O<sub>4</sub>SnZr in I4<sub>1</sub>/amd by LDA -> calculated bandgap energy 2.7 eV
InB4NAs4 in R3m by LDA -> calculated bandgap energy 0.3 eV